compound & space group & system & functional & density of states N(E) averaged over approximately E$_F$ ± 0.4 eV [states/eV per atom] & average of the two in-plane principal stresses (tension taken as positive) [GPa] \\
\hline
PdSn$_3$ & No. 64 & +2% biaxial strain in the (100) plane & r2SCAN meta-GGA & 0.356 & 2.777 \\